Computed values

spinel dicobalt silicate, +2.4% biaxial strain in the (110) plane
functional: GGA-PBEsol
remark: doubtful
total energy per atom referenced to zero strain: 10.97 meV per atom

antiperovskite lithium oxide chloride, +2.25% biaxial strain in the (111) plane
functional: GGA-PBE
total energy per atom referenced to zero strain: 4.684 meV per atom
mean in-plane stress (negative in compression): 2.665 GPa

Sn3GeO8 in No. 71, +2.25% shear strain between [010] and [100]
functional: GGA-PBE
total energy per atom referenced to zero strain: 1.940 meV per atom
shear stress σ_s: 2.338 GPa

CuAgCo2 in No. 10, +0.75% biaxial strain in the (001) plane
functional: EAM (force field)
total energy per atom referenced to zero strain: 1.115 meV per atom
mean in-plane stress (negative in compression): 1.791 GPa

aluminum(III) oxide in No. 148, +1.5% shear strain between [1-100] and [0001]
functional: RPBE
total energy per atom referenced to zero strain: 0.650 meV per atom
shear stress σ_s: 1.329 GPa

Ti2Ni2GeSi in P21/m, +1% biaxial strain in the (010) plane, other dimensions held
functional: DFT-LDA
total energy per atom referenced to zero strain: 3.465 meV per atom
mean in-plane stress (negative in compression): 4.228 GPa

SnHfSe2S2, isolated sheet, +1.6% uniaxial strain in its plane, at right angles to a shortest lattice vector
functional: PET-OMat-S+D3(BJ) (machine-learned potential)
total energy per atom referenced to zero strain: 1.676 meV per atom
σ_2D (uniaxial, tensile positive): 0.821 N/m

GaScN2 in No. 123, -0.8% uniaxial strain along [110]
functional: GGA-PBEsol
total energy per atom referenced to zero strain: 0.640 meV per atom
σ_uniaxial (tensile > 0): -2.450 GPa

Sn2GeSiO8 in No. 47, +2% biaxial strain in the (100) plane, other dimensions held
functional: MACE-MPA-0 (machine-learned potential)
total energy per atom referenced to zero strain: 10.24 meV per atom
mean in-plane stress (negative in compression): 7.123 GPa

barium metatitanate in No. 87, +2% biaxial strain in the (001) plane, other dimensions held
functional: PET-OMat-S (machine-learned potential)
total energy per atom referenced to zero strain: 4.913 meV per atom
mean in-plane stress (negative in compression): 2.225 GPa

TiZrGeSi3 in No. 5, -2% biaxial strain in the (001) plane
functional: SevenNet-0 (machine-learned potential)
total energy per atom referenced to zero strain: 10.91 meV per atom
mean in-plane stress (negative in compression): -5.703 GPa

GeSi2O6 in No. 5, +4.5% shear strain between [010] and [100]
functional: rigid-ion Morse (force field)
total energy per atom referenced to zero strain: 3.079 meV per atom
shear stress σ_s: 1.595 GPa

SnSi2Ge3 in No. 44, -1.2% biaxial strain in the (001) plane
functional: GFN1-xTB (tight binding)
total energy per atom referenced to zero strain: 2.312 meV per atom
mean in-plane stress (negative in compression): -1.274 GPa

GeBiSbS4, isolated sheet, +1% biaxial strain in its plane
functional: GGA-PBEsol
total energy per atom referenced to zero strain: 1.356 meV per atom
mean in-plane stress (σ_xx + σ_yy)/2 (negative in compression): 1.343 N/m

AlGaCu2O4 in No. 164, +3% biaxial strain in the (0001) plane, other dimensions held
functional: GGA-PBEsol
total energy per atom referenced to zero strain: 18.24 meV per atom
mean in-plane stress (negative in compression): 9.396 GPa

GeSiO4 in No. 65, +2.4% uniaxial strain along [001]
functional: rigid-ion Morse (force field)
total energy per atom referenced to zero strain: 6.175 meV per atom
σ_uniaxial (tensile > 0): 9.073 GPa

AlInO3 in No. 161, -2% biaxial strain in the (0001) plane
functional: PET-OMat-S (machine-learned potential)
total energy per atom referenced to zero strain: 11.68 meV per atom
mean in-plane stress (negative in compression): -9.142 GPa

ScAl7N8 in Cm, +4.5% shear strain between [100] and [001]
functional: PET-OMat-S (machine-learned potential)
total energy per atom referenced to zero strain: 7.102 meV per atom
shear stress σ_s: 4.584 GPa

Ir2MgO4 in No. 227, +3% biaxial strain in the (001) plane
functional: GGA-PBEsol
total energy per atom referenced to zero strain: 10.24 meV per atom
mean in-plane stress (negative in compression): 4.750 GPa

2H-gallium monophosphide, +0.5% uniaxial strain along [11-20]
functional: SevenNet-0+D3(BJ) (machine-learned potential)
total energy per atom referenced to zero strain: 0.124 meV per atom
σ_uniaxial (tensile > 0): 0.393 GPa

Ge3Hf3N8 in No. 174, -2% biaxial strain in the (0001) plane
functional: PET-OMat-S+D3(BJ) (machine-learned potential)
total energy per atom referenced to zero strain: 8.548 meV per atom
mean in-plane stress (negative in compression): -4.604 GPa

weberite-type TaY3O7 in No. 20, -1% uniaxial strain along [010]
functional: CHGNet 0.3.0 (machine-learned potential)
total energy per atom referenced to zero strain: 0.762 meV per atom
σ_uniaxial (tensile > 0): -1.823 GPa

TiSi2O6 in C222, -2.4% uniaxial strain along [010], other dimensions held
functional: DFT-LDA
total energy per atom referenced to zero strain: 3.755 meV per atom
σ_uniaxial (tensile > 0): -3.281 GPa

Ni6Pd in No. 148, +0.75% shear strain between [1-100] and [0001]
functional: MEAM (force field)
total energy per atom referenced to zero strain: 0.140 meV per atom
shear stress σ_s: 0.517 GPa